Calculated properties

Task: estimate the MS0 result for Al₆ZrY₂ (space group P6/mmm).
Answer: density of states within about 0.2 eV of the Fermi level 0.304 states/eV per atom

Q: What does r2SCAN meta-GGA give for Pt₃Cu₂La (space group Cmmm)?
A: The density of states within about 0.2 eV of the Fermi level is 0.417 states/eV per atom, the Drude plasma energy (mean over directions) is 4.662 eV and the resistivity times mean free path, ρλ (mean over directions) is 14.38 10⁻¹⁶ Ω m².